DFT results

We ran r²SCAN on a film with its surfaces parallel to the (101) planes of Nb₂Cu (≈8 Å thick, Cu → Ni substitution at the outermost Cu sites) and found that its calculated band gap is 0.00 eV.